Computed values

When a pair made of an Al-for-Mg substitution and interstitial H in B1 magnesia (charge +1, spin 1/2, about Cs symmetry, nucleus: Mg with 1 H at 1.84 Å and 6 O at 2.03 to 2.43 Å, 1.84 Å from the atom with the most spin) is calculated with r2SCAN on HSE06 geometries (remark: this charge is never the stable one; the isotropic part lacks core polarization), the ²⁵Mg Fermi contact term a_iso is -1.21 MHz and the axial component b of the ²⁵Mg hyperfine tensor (A∥ = A_iso + 2b) is -0.94 MHz.